Calculated properties

1. cinnabar-type mercury(II) telluride, (10-10) surface plane, slab thickness = 15.1 Å: PBE+rVV10L electron affinity 4.3 eV [experiment: HgTe (F-43m): electron affinity = 5.5 eV]
2. trigonal Al1 Ga1 In1 P3 (space group P3m1), (11-20) surface plane, slab thickness = 4.0 Å: LDA electron affinity 4.0 eV
3. rutile GeO2 (space group P42/mnm), (100) surface, 8.9 Å film: RPBE electron affinity 6.4 eV
4. monoclinic ordered MoS0.5Se1.5 (space group P2/m), sheet, 1 layer thick: r2SCAN+D3(BJ) (remark: doubtful) electron affinity 4.2 eV
5. orthorhombic As1 Ga1 In2 Sb2 (space group Imm2), (010) surface plane, slab thickness = 20.2 Å: rVV10 electron affinity 4.6 eV
6. trigonal Al5 Ga1 N6 (space group P31m), (10-10) surface plane, slab thickness = 14.1 Å: r2SCAN electron affinity 2.5 eV
7. trigonal Ge2 S5 Sc2 (space group P-3m1), sheet, 1 layer thick: LDA electron affinity 5.4 eV
8. ilmenite-type ZnGeO3 (space group R-3), (11-20) surface, 10.0 Å film: LDA (remark: doubtful: the cells may differ in a second way, such as a distortion that only some of them made, so their differences needn't come from the stated change) electron affinity 5.8 eV
9. GeBi2Se2Te2 (space group R3m), sheet, 1 layer: LDA (remark: doubtful) electron affinity 5.1 eV
10. mercury(II) selenide (HgSe), (110) film, approximately 9 Å thick, with Te on the outermost Se sites: LAK electron affinity 4.1 eV
11. rhombohedral Cd1 Pb1 S1 Se1 (space group R3m), (11-20) surface plane, slab thickness = 4.2 Å: PBE electron affinity 3.4 eV
12. monoclinic ordered WS1.5Se0.5 (space group Cm), sheet, 1 layer thick: vdW-DF-cx (remark: doubtful) electron affinity 4.0 eV
13. CaZrNP (space group R3m), (11-20) surface, 5.3 Å film: PBE electron affinity 2.9 eV
14. monoclinic InGaO3 (space group C2/m), (100) surface plane, slab thickness = 6.3 Å: PBE electron affinity 4.7 eV
15. trigonal Al2 As3 Ga1 (space group P3m1), (11-20) surface plane, slab thickness = 4.0 Å: LDA electron affinity 3.9 eV
16. monoclinic Nb1 O5 V1 (space group Cm), (010) surface plane, slab thickness = 3.7 Å: RPBE electron affinity 4.2 eV
17. rock-salt muriate of potash (space group Fm-3m), (001) surface plane, slab thickness = 18.7 Å: HSE06 electron affinity 1.0 eV [experiment: KCl (Fm-3m): electron affinity = 0.413 eV]
18. rhombohedral Bi1 Lu2 Pt2 Sb1 (space group R3m), (11-20) surface plane, slab thickness = 9.2 Å: PBE electron affinity 3.4 eV
19. ZnHgTe2 (space group R3m), (11-20) surface, 4.5 Å film: r2SCAN+rVV10 electron affinity 3.5 eV
20. orthorhombic Bi1 Sb1 Se3 (space group Pnma), (100) surface plane, slab thickness = 11.6 Å: HSE06@PBE (remark: doubtful: the k-points may have missed a band edge, or a crossing of bands) electron affinity 4.2 eV
21. silicon(IV) sulfide (SiS2), In_Si in a sheet, 1 of 8 replaced: HSEsol (remark: doubtful) electron affinity 6.8 eV
22. monoclinic ordered Hf0.5Zr0.5Se3 (space group Pm), sheet, 1 layer thick: PBE+D3(BJ) (remark: doubtful) electron affinity 5.0 eV
23. trigonal Cd3 Se2 Te1 (space group P3m1), (11-20) surface plane, slab thickness = 6.7 Å: LDA electron affinity 4.3 eV
24. PbS, (001) film, about 15 Å thick, with Sn for the outermost Pb: PBEsol+U electron affinity 4.0 eV
25. W2Mo2S5Se3 (space group Cm), sheet, 1 layer: LDA (remark: doubtful) electron affinity 4.0 eV
26. monoclinic Bi1 Sb3 Te6 (space group Cm), sheet, 1 layer thick: PBE+D3(BJ) electron affinity 4.2 eV
27. trigonal Al1 B1 N1 P1 (space group P3m1), (11-20) surface plane, slab thickness = 9.5 Å: PBEsol electron affinity 3.5 eV
28. GeP (space group C2/m), sheet, 2 layers: PBE0@PBE electron affinity 3.6 eV
29. BN (space group P-6m2), sheet, 3 layers: PBE electron affinity 1.4 eV [experiment: BN (cubic, F-43m): electron affinity = -0.3 eV]
30. trigonal Mg2 Sb2 Yb1 (space group P-3m1), (0001) surface plane, slab thickness = 22.2 Å: PBEsol (remark: 4f levels left out) electron affinity 2.9 eV
31. rhombohedral Br1 Cs4 P1 (space group R-3m), (11-20) surface plane, slab thickness = 12.5 Å: r2SCAN electron affinity 1.5 eV
32. perovskite BaZrS3 (space group Pnma), (100) surface, 3.5 Å film: HSE06@PBE electron affinity 3.5 eV